Simulation summary

Task: estimate the revPBE result for rock-salt NiO (remark: doubtful).
Answer: density of states within about 0.4 eV of the Fermi level 0.932 states/eV per atom